DFT results

Q: What does r2SCAN give for Zr₃MgCeN₆ (R3m, no. 160)?
A: The total magnetic moment per atom is 0.00 μB per atom.